DFT results

According to DFT (r2SCAN), CaLaCo4Si2 (P-6m2, no. 187) has a formation energy of -0.34 eV/atom.
At the DFT (r2SCAN) level, CuInHfS3 (P21/m) shows a formation energy of -1.08 eV/atom.
According to DFT (r2SCAN), LiTlTcF6 (P-31c, no. 163) has a formation energy of -2.56 eV/atom.
According to DFT (r2SCAN), NbGa (I4_1/amd, no. 141) has a formation energy of -0.40 eV/atom.